Calculated properties

Ca4CdSe5 (R3m), temperature: 300, grain: 20, mass of: Cd, mass: 200.6
functional: Boltzmann equation in the hybrid HSE06, with Cd's mass set to 200.6
κl,avg (grain size 20 nm, T = 300 K, BTE/HSE06, mass of one species changed): 1.56 W/(m·K)

Mn4FeGa5 (P4/mmm)
functional: r2SCAN+DMFT at 600 K with a fixed double counting
relative change in resistivity for a tenfold reduction in the assumed scattering rate: 4 %
paramagnetic-state power factor at 600 K from dynamical mean-field theory: 0.0 μW/(cm K²)
electronic contribution to the thermal conductivity of the paramagnetic phase at 600 K (DMFT): 8.4 W/(m·K)

ScHf6N (C2/c), (20-1) surface
functional: r2SCAN
E_vac − EF: 4.36 eV

HoRuSi2 (P21/m)
functional: anisotropic Eliashberg theory in r2SCAN
superconducting transition temperature from anisotropic Eliashberg theory in r2SCAN, including any correction for spin-orbit coupling: 0.8 K

ScSn2 (Cmcm)
functional: the bands' velocities (r2SCAN, with PBEsol's spin-orbit correction)
r2SCAN plasma energy including any spin-orbit correction: 4.93 eV

CaOsO3 (Pnma)
functional: Meep, on r2SCAN
dense L/S contrast of the mask: 100 %
mask ΔBF between two pitches: 13.0 nm

HfRuGa (P-62m), (20-21) surface
functional: PBEsol
surface formation energy: 2.31 J/m²

Cu2CdSnSeS3 (Cm)
functional: HSE06
calculated minimum vertical gap between the valence and conduction bands: 1.00 eV
calculated SOC-corrected band gap: 0.98 eV